First-principles data

With PET-OMat-S (machine-learned potential), we obtain for the WVO$_4$ (100) surface [Cmmm] (10.0 Å film) a surface energy of 1.82 J/m2.

Calculations on a neutral Si vacancy defect ($\mathrm{Vac_{Si}}$) (site 3 of 5) in SnSi$_5$C$_6$ [P3m1] (36-atom cell) with PBEsol (remark: doubtful: the moment doesn't fit the electron count, so bands are partly filled on this k-mesh) yield a net spin moment of the cell of 1.201 μB and a largest spin moment on one atom of 0.244 μB.

Calculations on the (11-20) surface of MgZn2S2Se [P3m1] (5.9 Å film) with HSE06@PBE yield a calculated smallest direct gap of 3.490 eV.

With LDA, we obtain for the (001) surface of CdSb [Pbca] (8.5 Å film) an ionization energy of 4.75 eV.

With LDA, we obtain for the FeB-type titanium monoboride (001) surface (4.5 Å film) a mean distance to the nearest neighbour of 1.943 Å, a distance between the film's outermost nuclei of 3.278 Å and a shortest distance between two atoms of 1.733 Å.

Calculations on the (010) surface of In3P2Sb [Imm2] (12.9 Å film) with PBEsol yield a surface energy of 0.67 J/m2.

With PBEsol, we obtain for Zr replacing vanadium ($\mathrm{Zr_{V}}$) in AuAlV$_2$O$_7$ [C2] (1 in 6) a net spin moment of the cell of 1 μB and a largest spin moment on one atom of 0.345 μB.

With PET-MAD-S 1.6 (machine-learned potential), we obtain for ordered Ga$_{0.8}$Al$_{0.2}$Sb [R3m] an elastic constant C44 of 24.28 GPa.

Calculations on the (10-10) surface of 2H-SiC [P63mc] (8.0 Å film, hydrogen-capped) with PBE0@PBE yield a calculated smallest direct gap of 4.908 eV. When bulk SiC (cubic, F-43m) is measured, the smallest direct gap is 6.0 eV (300 K).

With PBE, we obtain for a neutral Nb vacancy defect ($\mathrm{Vac_{Nb}}$) (site 1 of 2) in LaYNb$_2$O$_8$ [C2] (24-atom cell) a net spin moment of the cell of 1 μB and a largest spin moment on one atom of 0.393 μB.

Calculations on a neutral O interstitial ($\mathrm{O_{i}}$) in CuIn$_2$O$_4$ [Fd-3m] (28-atom cell) with r2SCAN (remark: doubtful) yield a density of states within about 0.4 eV of the Fermi level of 0.209 states/eV per atom, a spin polarisation near the Fermi level of -69.86 %, a net spin moment of the cell of 1.994 μB and a largest spin moment on one atom of 0.668 μB.

Calculations on Li$_3$InGa [R3m] with PBE yield an elastic constant C33 of 83.12 GPa and an elastic constant C44 of 22.10 GPa.